First-principles data

1. Sr2GeN2 [Cmce], r2SCAN structure, axes a < b < c: r2SCAN+SOC + Boltzmann transport with a constant mean free path (remark: not checked against measurements; its Fermi surface is small, so slight doping could change this greatly) relative resistivity change in a transverse magnetic field (orbital effect, averaged over three axes, B times mean free path of 100 T nm) 10 %, relative resistivity change in a transverse magnetic field (orbital effect, averaged over three axes, B times mean free path of 1000 T nm) 220 %, longitudinal orbital MR ratio [ρ(B) − ρ(0)]/ρ(0) at Bℓ = 100 T nm, three-axis mean 5.9 %, longitudinal orbital MR ratio [ρ(B) − ρ(0)]/ρ(0) at Bℓ = 1000 T nm, three-axis mean 41 %